Computed values

When an O atom (bonded to 4 In at 2.12 to 2.30 Å) in amorphous InGaZnO4 (defect-free, quenched sample 8) is calculated with LAK on r2SCAN geometries (remark: such values missed their lab check; a learned potential made the glass), the ¹⁷O quadrupolar coupling constant C_Q is -1.16 MHz.